DFT results

α-quartz silicon dioxide, S_{O}-Zr_{Si}, charge +3, spin 1/2, about C1 symmetry, nucleus: O with 2 Si at 1.62 to 1.63 Å, 2.77 Å from the atom with the most spin
functional: r²SCAN on HSE06 geometries
remark: in a test radical the isotropic part was over 25% off the all-electron value
¹⁷O hyperfine coupling (Axx + Ayy + Azz)/3: -22.4 MHz
electron–nuclear dipolar coupling constant T for ¹⁷O (A∥ = A_iso + 2T): -7.19 MHz

AlH3(N(CH3)3) adsorbed on Mo(110) precovered with 2.3 (Cp) per nm², periodic surface cell of 1.75 square nanometres
functional: RPBE//rev-vdW-DF2
remark: the same calculation in rev-vdW-DF2 missed its lab check on clean surfaces; it may split as it lands; an adsorbed state may be short-lived; the clean surface's cell may differ in width
weakening of adsorption relative to the clean surface (positive if weaker): 0.82 eV

hexagonal lanthanum(III) oxide, point defect Sn_{La}, total magnetization (μB): 1 for q = 0, 0 for q = -1
functional: HSE06
remark: one charge is never the lowest (negative U); such values missed their lab check
emission FWHM at 0 K for electron capture in charge state 0: 0.53 eV

bare a-InGaZnO4 (amorphous InGaZnO4) surface, band of the antisymmetric deformation of CH3 bonded to Al (4 modes per cell) at the reacting site before the step AlMe2* → AlMe* + Me* (earlier: AlMe3 monomer dissociates at its bond to Me), slab model with a cell area of 1.2 nm²
functional: r²SCAN+rVV10
remark: not checked against measurements; one small patch, and a learned potential made the glass
IR band intensity per simulation cell (electric field along the surface normal): 3.6 km/mol

an interstitial O2 molecule in amorphous In-Ga-Zn oxide (In:Ga:Zn = 1:3:2), at a site beside a void where it rests at charge 0 as a triplet O2 molecule, with O bonded to no metal, and O bonded to no metal
functional: HSE06 (relaxed in HSE06)
remark: a learned potential made the glass; not checked against measurements, and a related check on crystals missed; one site in one model
(−/2−) double acceptor level below the conduction band: 0.80 eV

rutile GeO2 (space group P42/mnm), Zn on Ge's site, charge +1, spin 3/2, about C2h symmetry, nucleus: Ge with 6 O at 1.82 to 1.93 Å, 1.93 Å from the atom with the most spin, mean of 2 alike
functional: PBEsol on HSE06 geometries
remark: another electronic state than HSE06's; not a gapped ground state in this method
⁷³Ge NQCC (eQV_zz/h): 16.5 MHz
Voronoi spin population of the atom: -0.005 electrons

bare monoclinic HfO2(001), C atom (in C4F4; bonded to 2 C, and to Hf of the surface) of reacted hexafluorobutadiene (split into C4F4 (on Hf and O) and 2 × F (on Hf)), coverage 0.95 per nm²
functional: r²SCAN ΔSCF on r²SCAN+rVV10 geometries
remark: its lab check passed, but had no case like this; the surface is metastable, as it has a lower form; other products may be lower; less sure, as electrons probably drifted into a level that the hole pulls down
C 1s core ionization energy (relative to the vacuum level of the surface with no adsorbate, calibrated using one experimental peak): 290.04 eV

tungsten(IV) selenide, W primary knock-on atom (PKA), 2H, bonded to 6 Se, 150-atom periodic cell, 0 K, lattice optimised with r2SCAN+rVV10, PKA direction about 3° off a bond, pointed at that neighbour, 3° from the closest bond, 131° off the c axis, path 0.1 Å from the Se atom lying 2.5 Å ahead, ER = 17.2 eV (single run)
functional: r²SCAN molecular dynamics
residual Se vacancy count: 1
residual W vacancy count: 0.00
number of surviving interstitials, off-site atoms and antisites: 1
like-atom replacement count: 0.00
final PKA distance d_final from its starting site: 0.2 Å

gallium(III) nitride, Ca_{Ga}-Cd_{Ga}, charge -1, spin 1/2, about Cs symmetry, nucleus: Ga with 4 N at 1.90 to 1.96 Å, 3.55 Å from the atom with the most spin, mean of 2 alike
functional: HSE06
remark: the isotropic part lacks core polarization
⁶⁹Ga isotropic hyperfine coupling: -8.95 MHz
b(⁶⁹Ga) (axial hf term, A∥ = a + 2b): 0.36 MHz

wet-etch step in which aqueous F⁻ with NH4⁺ cleaves the Si-Si bond of SiH(SiH3)(OH)-SiH3 (cluster model of Si), associative reaction path, 1 M etchant as a preformed complex, 3 added explicit waters
functional: ωB97M-V/SMD//B3LYP-D4
remark: this method missed its lab check
E_elec(PC) rel. to isolated reactants: -119.9 kJ mol⁻¹

amorphous Ga2O3, O atom (neighbours Ga at 1.84 Å (which has 4 O), Ga at 1.86 Å (5 O), Ga at 2.04 Å (5 O)), quenched, defect-free, sample ID 5, 1 eV broadening applied, energy calibrant: measured ZnO peak
functional: LAK with a full core hole on r²SCAN geometries
remark: not checked against measurements; a learned potential made the glass
absolute height of the 1st of 3 peaks in the oxygen K-edge absorption spectrum: 1.38 Mb
X-ray absorption cross-section σ at the 2nd of 3 O K-edge peaks: 0.75 Mb
O K-edge XANES intensity at the top of peak 3 of 3 (as a cross section): 0.67 Mb

first intermediate in the aqueous cleavage of the Si-Si bond of SiF3-Si(SiH3)2GeH3 (a cluster model of SiGe) by OH⁻, 3 further explicit waters, etchant at 1 mol/L, associative path; at this point: adduct
functional: ωB97M-V/SMD//B3LYP-D4
Wiberg bond order (WBO) of the silicon–silicon bond to the leaving group: 0.83
q_IAO(central Si): 1.70 e
leaving Si atom charge (IAO): -0.24 e
Wiberg bond order (WBO) of the new silicon–oxygen bond: 0.71

vacant Si site near the boundary between Al2O3 and a Si(001) substrate, 0.4 Å into the Si from interface 2, the lower (001) face of Si against Al2O3, at a site bonded to 2 O + 2 Si
functional: r²SCAN
remark: one site in one model; includes a wider rearrangement of the stack; the carrier is trapped on other atoms nearby; its rebonding leaves an atom further out short of a bond; not converged with the cell's size; the same calculation in HSE06 missed its lab check
effective correlation energy U_eff at charge state 0: 0.66 eV

gallium(III) phosphide, Mg_{Ga}-V_{Ga}, defect charge of -2
functional: r²SCAN
remark: such values missed their lab check, which had only other elements; one k-point can split like atoms by about 0.3 eV
Ga 2p ΔBE (initial state, defective minus perfect crystal, 2-atom average at 4.2 Å from the defect center): -0.77 eV
P 2p EB(defective) − EB(pristine) in the initial-state picture for an atom 4.2 Å from the defect centre: -0.86 eV
Ga 2p EB(defective) − EB(pristine) in the initial-state picture for an atom 4.8 Å from the defect centre: -0.76 eV
Ga 2p EB(defective) − EB(pristine) in the initial-state picture for an atom 5.2 Å from the defect centre: 0.32 eV

β-trisilicon tetranitride, V_{Si}-H_{i}, net spin moment: 0 μB for charge -1, 1 μB for charge -2, metastable defect configuration for charge -1
functional: HSE06
remark: a lower electronic state was found; one charge is never the lowest (negative U); such energies were too low in their lab check
photon energy of vertical emission on electron capture at charge -1, if radiative: 4.68 eV
E_opt (vertical), electron photoionization to the conduction band from charge -2: 5.51 eV
vertical luminescence energy for valence-band hole capture, initial defect charge -2: 0.26 eV
vertical optical transition energy for hole ionization at q = -1: 1.08 eV

a shorted capacitor of polar (Pca21) Hf0.5Zr0.5O2 (001) between Ni(111) electrodes, 8 cation planes thick, ordered alloy, fcc Ni strained to fit the film, abrupt single-domain model, polarization counted from cubic fluorite, at the interface that the polarization points toward
functional: r²SCAN+rVV10
remark: not checked against measurements
O(film)–Ni(electrode) contacts per unit interface area: 8.8 per nm²
min. contact length (film O to electrode Ni): 2.02 Å
mean contact distance between the film's oxygen and the electrode's nickel atoms: 2.06 Å
Zr(film)–Ni(electrode) contacts per unit interface area: 20.2 per nm²
min. contact length (film Zr to electrode Ni): 2.52 Å
mean contact distance between the film's zirconium and the electrode's nickel atoms: 3.09 Å